Computed values

α-silicon nitride in P31c, lanthanum substituting for silicon, substitutional on Wyckoff letter c (multiplicity 6), nitrogen coordination number 4, mean neighbour distance 1.74 Å; DFT-HSE06 (remark: this charge state isn't settled); distance from the La atom to its nearest neighbour, N (charge +3) 2.33 Å; displacement of the La atom from the lattice site (charge +3) 2.28 Å; distance from the La atom to its nearest neighbour, N (charge +2) 2.33 Å; displacement of the La atom from the lattice site (charge +2) 2.24 Å; distance from the La atom to its nearest neighbour, N (charge 0) 2.34 Å; displacement of the La atom from the lattice site (charge 0) 2.20 Å
Al$_{7}$BN$_{8}$ in Cm, lanthanum substituting for boron, atomically ordered alloy; DFT-HSE06 (remark: this charge state isn't settled); distance from the La atom to its nearest neighbour, N (charge 0) 2.31 Å; displacement of the La atom from the lattice site (charge 0) 0.11 Å; distance from the La atom to its nearest neighbour, N (charge -2) 2.29 Å; displacement of the La atom from the lattice site (charge -2) 0.07 Å